Calculated properties

2H-MoTe2 (P63/mmc) with a substitutional Sb_Te density of 2.6×10²⁰ cm⁻³ (1% of the Te sublattice), bulk layered host, neutral dopants in periodic supercell geometry, lattice parameters held at undoped r2SCAN+rVV10 values, site sym. 3m by r²SCAN+rVV10 (remark: not checked against measurements) => mean Sb nearest-neighbour bond length 2.751 Å, displacement of the Sb atom from its ideal lattice site 0.05 Å, average bond length of the replaced host atom before doping 2.722 Å